Computed values

rVV10 predicts that Sn2VTiS8 (space group #164) (ε_biax = -3.6% in the (0001) plane) has a calculated bandgap of 0.0 eV.

HSE06 predicts that Al2ZnO4 spinel (space group #227) ((111)-plane biaxial strain: +3.6%, cell clamped out of plane) has a calculated bandgap of 5.1 eV.